HSE06 on r²SCAN geometries run on amorphous gallium zinc oxide with an atomic Ga:Zn ratio of 5:1, Ga atom (bonded to 4 O; 1.99 Å from the defect) at an O vacancy (charge 0; the missing O was bonded to 3 Ga; nearest metals Ga at 1.5 Å, Ga at 1.5 Å, Ga at 2.0 Å, Ga at 3.2 Å and Zn at 3.3 Å) (remark: such values missed their lab check; a learned potential made the glass) finished: ⁷¹Ga QCC (C_Q) = 26.8 MHz